Simulation summary

compound	functional	remark	result
tetragonal cadmium tin arsenide (110) deposited on cubic lead selenide (110)	r2SCAN+rVV10	-	separation work 0.90 J m⁻²; shortest distance across the interface 2.64 angstrom; interface dipole 0.43 eV
tetragonal nickel fluoride (100) deposited on cubic germanium telluride (100)	r2SCAN+rVV10	-	separation work 0.31 J m⁻²; shortest distance across the interface 3.18 angstrom; interface dipole 0.77 eV
P63mc AlN(10-10) on Fm-3m TiN(100)	r2SCAN+rVV10	this method missed its lab check	static relative permittivity of the film normal to the interface 7.89
a-Al0.6In0.4O1.29N0.14/4H-SiC interface	r²SCAN	a learned potential made the glass	dielectric film density 4.579 g/cm^3; ε_∞ of the gate dielectric 3.491